{"formula": "zinc blende CdSe", "case": "point defect P_i", "xc": "r²SCAN, against HSE06's band edges", "donor depth below E_c [eV]": 0.36, "acceptor level above the VBM [eV]": 1.39, "energy separation between the deepest defect level and the nearest band edge [eV]": 0.44}
{"formula": "Sr2Bi2Se5", "sg": "P-3m1", "case": "interstitial Li", "xc": "a hydrogen-like model (on r²SCAN+rVV10's band mass)", "remark": "a hydrogen-like estimate", "donor depth below E_c [eV]": 0.01, "energy separation between the deepest defect level and the nearest band edge [eV]": 0.01}
{"formula": "triclinic ordered Sb2Se2.25S0.75", "sg": "P-1, no. 2", "case": "point defect Ag_i", "xc": "r²SCAN+rVV10, against HSE06's band edges", "donor depth below E_c [eV]": 0.42, "acceptor level above the VBM [eV]": 1.07, "energy separation between the deepest defect level and the nearest band edge [eV]": 0.42}
{"formula": "monoclinic Cu2HgGeSeS3", "sg": "Cm, no. 8", "case": "point defect Cr_Cu", "xc": "r²SCAN, against HSE06's band edges", "donor depth below E_c [eV]": 0.09, "energy separation between the deepest defect level and the nearest band edge [eV]": 0.32}